Within DFT (LDA), Si₅C₃ (P3m1, No. 156) (remark: doubtful: it includes the strain energy of another functional's geometry) is found to have an energy of formation of 0.11 eV/atom. The (112̄0) face of PbSnTe₂ (R3̄m, No. 166) (11.2 Å film) was studied in hybrid DFT (HSE06), where its calculated band gap equals 0.34 eV. Within DFT (r2SCAN), a neutral Ba vacancy in Ba2SrPt7B2 (C2/m) (36-atom cell, from the pure elements) is found to have a defect formation energy of 2.00 eV. Ba4Sn3TeS12 (Pm) was studied in DFT (PBEsol), where its volume equals 25.3 Å³/atom.